Calculated properties

When a regular Ge-Ge bond decorated with 2 F near the Ge(001)/nitrided GeO2 interface (1.1 Å into the Ge from interface 2) is calculated with DFT-HSE06 (remark: one site in one model; a metastable level; includes a wider rearrangement of the stack; this method missed its lab check), the +2/+1 CTL with respect to the VBM of Ge is 0.48 eV. We ran LAK on r²SCAN geometries on an In atom (bonded to 7 O; to 6 O without the defect; 3.65 Å from the defect) at interstitial H (charge -1; as a hydroxyl; nearest metals In at 2.6 Å, In at 2.6 Å, In at 2.8 Å, In at 2.9 Å and In at 3.3 Å) in a-In-Ga-O (cation ratio In:Ga = 2:1) (remark: such values missed their lab check, which had only other elements; a learned potential made the glass; metals trap two of the electrons, and in HSE06 such forms are almost never as stable as charge +1) and found that its indium-115 quadrupolar coupling C_Q is -222 MHz. When one Au adatom at the A step of Zr(0001), the step with a square microfacet is calculated with RPBE (remark: the same calculation in r2SCAN+rVV10 missed its lab check on metal adatoms; the slab's magnetism may be an artefact), the adatom adsorption energy at the lower step edge, referenced to the isolated atom (negative if bound) is -4.127 eV. We ran rev-vdW-DF2 on the reaction Ru(dmpd)2* → Ru(CH3C(CH)CHC(CH2)CH3)(dmpd)* + H* on Ru(0001) precovered with 0.6 dmpd per nm² (1.59 nm² cell, dmpd: 2,4-dimethylpentadienyl) (remark: this method missed its lab check on clean surfaces' barriers) and found that its energy barrier for the surface reaction from the adsorbed initial state is 0.20 eV and its transition-state destabilization relative to the clean surface, both energies referenced to the gas (positive = less stable) is 0.19 eV. When the point defect H_i in cuprite Cu2O (charge 0, D2d symmetry, atom: the defect's H, with 4 Cu as neighbours) is calculated with DFT-r2SCAN, the Einstein frequency along the stiffest axis (all other atoms fixed) is 1104 cm⁻¹, the Einstein wavenumber along the intermediate principal axis (all other atoms fixed) is 650 cm⁻¹ and the lowest principal Einstein frequency of the atom with the rest of the lattice held fixed is 642 cm⁻¹. We ran r²SCAN+rVV10 on the point defect B_i in Al2SbAs [P-4m2, no. 115] (an ordered alloy) (remark: the spin is unsure; a lower state may be missing) and found that its unpaired electron count at charge +1 is 0.0, its unpaired electron count at charge 0 is 1, its unpaired electron count at charge -1 is 0.0 and its μ_B in the PAW sphere at defect charge state q = 0 is 0.10 μ_B. We ran HISS on an O vacancy with added NH near the interface of amorphous Al2O3 on ZnO(11-20) (0.5 Å into the amorphous Al2O3 from interface 1) (remark: one site in one model; not checked against measurements) and found that its EB vs. free NH radical, positive if bound, constant charge 0 is 6.23 eV. When one He atom in BSG oxide with a 4:15 B-to-Si atomic ratio (simulation cell Si30B8O72) (at one cell's lowest site, centred 3.18 Å from the nearest atom of the undisturbed glass, closest contact He to O 3.19 Å) is calculated with r²SCAN on r²SCAN+rVV10 geometries (remark: not checked against measurements; the glass is a bond-switching model), the binding energy of the dissolved species in the host (free gas as zero, negative if bound) is -0.01 eV. When the reaction CH3* + H* → CH4(g) (recombinative desorption) at neighbouring atoms of two dimers in one row (Ge-CH3 and Ge-H) on hydrogen-passivated (2×1) reconstruction of the germanium (001) surface, outside the reaction site (2.56 nm² cell) is calculated with RPBE//r²SCAN+rVV10 (remark: not checked against measurements), the reaction energy to the separated products is 0.60 eV, the reaction energy with products still adsorbed is 0.65 eV and the ΔE_des of the gaseous product is -0.05 eV. We ran DFT-r2SCAN on Ru substituting for Mo at the coincidence interface of tetragonal MoSi2(110) with Ti-terminated TiN(111) (substituting for Mo 3.5 Å from the interface plane, one solute atom per 0.71 nm², matched at 4:9 surface cells, rotated by 0.1°, TiN strained by 0.9% and 0.6%) (remark: not checked against measurements; an idealized interface, with no sites tried inside the TiN) and found that its impurity segregation energy with respect to a substitutional lattice site in bulk MoSi2 (negative if bound) is -0.13 eV. We ran r²SCAN+rVV10//rev-vdW-DF2 on the surface reaction Al(C2H5)3* → Al(C2H5)2* + C2H5* on η2 CuAl(001) (Al/Cu termination, b < c < a setting) (remark: the same calculation in rev-vdW-DF2 missed its lab check; the saddle has no imaginary mode on a rigid slab) and found that its energy barrier for the surface reaction from the adsorbed initial state is 0.05 eV and its TS energy vs. gas-phase reactant is -1.69 eV. When zinc-doped anatase TiO2 (16 f.u. cell, 1 Ti → Zn, 1 additional Zn inserted interstitially) (lowest arrangement found, stress-free) is calculated with r²SCAN+rVV10 (remark: this method missed its lab check; the rutile cell can't hold a distortion that may lower it; these methods wrongly put other TiO2 phases below rutile), the energy relative to rutile is 12.2 meV per formula unit. When the band of the C-C stretch of CH3 bonded to C (mixed with the rock of CH3 bonded to C; the higher in wavenumber of 2 such; one mode per cell) at the reacting site after the step O-AlMe(OiPr)* + H2O → O-Al(OH)(OiPr)* + CH4 (earlier: AlMe2(OiPr) monomer binds at O-H and loses Me as CH4) on amorphous InGaZnO4 with a surface OH density of 6.9 nm⁻² (1.2 nm² cell) is calculated with DFT-PBEsol (remark: one small patch, and a learned potential made the glass; the product may have lower forms), the mean bond distance of the stretching bonds is 1.514 Å. We ran DFT-PBEsol on the point defect P_O in monoclinic HfO2 (threefold O site, charge +1, P relaxed off the site, like an interstitial beside a vacancy) and found that its d(P–Hf) for the 4th closest Hf atom among the neighbours of P and of its initial site is 3.20 Å and its P–Hf bond-stretching force constant (4th closest Hf atom among the neighbours of P and of its original site) is 0.6 eV/Å². We ran r²SCAN on r²SCAN+rVV10 geometries on a Br atom (bonded to Hf, and to Co of the surface; one of 2 alike) of intact adsorbed HfBr4 on clean Co(0001) (coverage 1.19 per nm²) and found that its ground-state Bader charge of Br is -0.58 e, its Bader charge of Br with the core hole (hole charge included) is -0.01 e and its Bader electron gain ΔN of the adsorbate in response to core ionization (overestimates the transferred charge) is 0.64. When the reaction Y* + 3 F* + 2 CO(g) → Y vacancy + YF3(CO)2(g) at a top Y atom (originally bonded to 3 O and 3 F) on fluorinated bixbyite Y2O3(111), with 3.1 F per nm² (1.94 nm² cell) is calculated with RPBE//r²SCAN+rVV10 (remark: not checked against measurements), the overall energy of reaction per atom etched is 5.39 eV. When SiH3(NMe2) adsorbed on bare 4H-SiC(11-20) (coverage 0.93 per nm², reacted: split into SiC2H8N (on C and Si) and H (on Si), 1 Si-H bond opened) is calculated with HSE06-D3//r²SCAN+rVV10 (remark: the same calculation in r2SCAN+rVV10 missed its lab check; other products may be lower), the ΔE_ads, reactive, from the gas phase (exothermic < 0) is -4.73 eV. When the ZrCpCl3 + Al(CH3)2 → ZrCpCl2 + Al(CH3)2Cl reaction on Al-terminated ZrAl3(110) in the D0_23 structure, all species adsorbed is calculated with RPBE//rev-vdW-DF2 (remark: this method puts whole depositions too far uphill), the ΔEr (each adsorbed species calculated separately) is -0.59 eV. When the aqueous cleavage of the Si-Ge bond of Si(OH)-Ge at a corner of a ten-atom cage cut from silicon and capped with H, as on a (111) face, with Si elsewhere (a cluster model of SiGe) by OH⁻ (3 further explicit waters, etchant at 1 mol/L, direct path with no adduct) is calculated with PBE0-D3(BJ)/SMD//B3LYP-D4 (remark: this method missed its lab check), the Gibbs free energy of association of the separated reactants into the reactant complex at 25 °C is -20.3 kJ/mol, the ΔG‡(TS1) from separated reactants for Si–O formation, Si–Ge cleavage and H transfer at 25 °C is 48.0 kJ/mol, the Gibbs energy with respect to the infinitely separated reactants of the intermediate with the bond cleaved and a new group attached to the centre at 25 °C is -8.0 kJ/mol, the ΔG(separated reactants → TS2) at 25 °C (H transfer) is 8.9 kJ/mol and the G_rel of the product complex (25 °C, reference: infinitely separated reactants) is -47.9 kJ/mol. We ran TASK on an O vacancy near the interface of Hf0.5Zr0.5O2/SiO2 on Si(001) (0.1 Å into the amorphous Hf0.5Zr0.5O2 from interface 2, the first interface of SiO2 with Hf0.5Zr0.5O2) (remark: one site in one model; the defect moves or rebonds away from this site; includes a wider rearrangement of the stack; a lower state of another sort isn't counted; a lower structure may be missing; the same calculation in HSE06 missed its lab check) and found that its +2/0 CTL with respect to the VBM of Si is 0.62 eV. We ran LAK with a full core hole on r²SCAN geometries on an O atom (neighbours Ga at 1.88 Å (which has 5 O), Zn at 1.97 Å (4 O), Zn at 1.98 Å (3 O), Zn at 1.98 Å (3 O); 2.61 Å from the defect) at an O vacancy (charge 0; the missing O was bonded to 1 Ga and 2 Zn; nearest metals Ga at 1.5 Å, Zn at 1.5 Å, Zn at 2.1 Å, Ga at 3.2 Å and Zn at 3.4 Å) in a-Ga-Zn-O (cation ratio Ga:Zn = 1:2) (1 eV broadening, energy scale calibrated to ZnO's measured peak) (remark: not checked against measurements; a learned potential made the glass) and found that its absorption cross-section at the only O K-edge peak is 1.49 Mb. We ran DFT-HSE06 on interstitial Cl in cubic BAs [F-43m] (charge +1) (remark: from a small supercell, whose images affect the defect strongly; rough, as an atom is too loosely held to be harmonic) and found that its bond-stretching force constant k between Cl and its nearest B neighbor is 17.5 eV/Å², its bond-stretching force constant k between Cl and its nearest As neighbor is 18.9 eV/Å², its k_stretch(Cl–B) for the 2nd closest B atom to Cl is 3.8 eV/Å² and its k_stretch(Cl–As) for the 2nd closest As atom to Cl is 7.5 eV/Å². We ran r²SCAN with semicore states on an O atom (bonded to 2 In and 1 Ga at 1.81 to 2.16 Å) in amorphous In-Ga oxide (In:Ga = 1:1) (defect-free, quenched sample 5) (remark: such values missed their lab check; a learned potential made the glass) and found that its nuclear quadrupole coupling constant C_Q of ¹⁷O is -4.25 MHz. When Al on Ir's site in IrSi [Pnma] (rich limits set by the pure elements or spontaneous vacancies, ignoring other compounds) is calculated with optB86b-vdW on r²SCAN geometries (remark: not checked against measurements), the heat of solution of bulk aluminum at the Ir-rich limit is 0.27 eV and the heat of solution of bulk aluminum at the Si-rich limit is -1.03 eV. When gaseous CoH (name: cobalt monohydride) is calculated with binary-encounter-Bethe (BEB) theory on G0W0 levels//ωB97X-D3(BJ) (remark: not checked against measurements), the maximum of the total ionization cross section σ_ion(E) for electron collisions is 5.00 Å² and the electron energy at which the ionization cross section peaks is 99 eV. We ran HSE06 ΔSCF on r²SCAN+rVV10 geometries on a Si atom (in CH3Cl2Si; bonded to C and 2 Cl, and to O of the surface) of reacted SiMeCl3 (split into CH3Cl2Si (on O and Zr) and Cl (on Zr)) on clean m-ZrO2(-111) (coverage 0.75 per nm²) (remark: not checked against measurements; other products may be lower) and found that its core-level Si 2p3/2 binding-energy shift (relative to Si bonded to C and 3 Cl in gaseous SiMeCl3) is -1.08 eV. When the aqueous conversion of [Ce(C6H5O7)(OH)(H2O)4] (square antiprismatic, singlet, ligand bound by 1 alcohol O and 2 carboxyl O, protonated at carboxyl O) to [Ce(C6H5O7)(OH)(H2O)3] (capped octahedral, singlet, ligand bound by 1 alcohol O and 2 carboxyl O, protonated at carboxyl O) (balanced by liquid water; ligand, in any protonation state: citrate) is calculated with ωB97M-V/SMD//B3LYP-D4 with no outer waters (remark: not checked against measurements), the ΔG°(25 °C) is 2.9 kJ/mol. When a nearest-neighbor Ga_Sn–Ta_Sn pair in rutile SnO2 [P42/mnm, no. 136] (charge +1, spin 1/2, about Cs symmetry, nucleus: Ga with 5 O at 1.94 to 2.16 Å, part of the defect, 2.16 Å from the atom with the most spin) is calculated with DD-PBE0 on HSE06 geometries (remark: the isotropic part lacks core polarization), the gallium-69 contact hyperfine constant is -34.7 MHz and the Ga-69 dipolar hyperfine constant A_dip (A∥ = A_iso + 2A_dip) is 0.80 MHz. When the reaction Ni(CH3CH(CH2)CH3)(tmeda)Cl* → Ni(tmeda)Cl* + CH3CH(CH2)CH3* on Al-terminated NiAl(100) (tmeda: tetramethylethylenediamine) is calculated with r²SCAN+rVV10//rev-vdW-DF2 (remark: this method puts whole depositions too far uphill), the ΔEr (each adsorbed species calculated separately) is -3.36 eV. When the reaction SiH3CH3(g) → SiH3* + CH3* (dissociative adsorption) at the two atoms of the upper terrace's last dimer (bare Si and bare Si) on otherwise H-covered Si(001)-2×1 with rebonded SB steps (4.73 nm² cell) is calculated with r²SCAN+rVV10 (remark: a bare dimer is flat rather than buckled in some state), the R(Si-Si) in the transition-state geometry, new bond is 2.47 Å, the d(C–Si) at the TS (bond formed) is 2.66 Å, the d(Si–C) at the TS (bond cleaved) is 1.96 Å and the lower bound on ν_imag at the transition state is 150 cm⁻¹. When an O vacancy with added H and F near the interface of amorphous Al2O3 on β-Ga2O3(-201) (1.1 Å into the amorphous Al2O3 from interface 1) is calculated with DFT-HSE06 (remark: one site in one model; its depth differs with its charge), the net spin polarization N↑ − N↓ in charge state +2 is 0.00 μ_B. When a (0001) slab in vacuum with 7 cation layers cleaved from bulk wurtzite AlN (space group P6_3mc) (2×2 cell, with 3 × (OH⁻ added on the positive face and H⁺ added on the negative face), doped with 1 Sc for Al per 33 Å² cell, dopants in the outermost cation layer at the polarization's negative face) is calculated with r²SCAN+rVV10 (remark: not checked against measurements; sensitive to the arrangement of H), the doping-induced change in the vacuum level difference (positive polar surface minus negative polar surface) is -0.11 eV.